{"compound": "Al5P3As2", "space_group": "I-4m2", "method": "PET-OMAD-S (machine-learned potential)", "cell volume per atom [Å3/atom]": 21}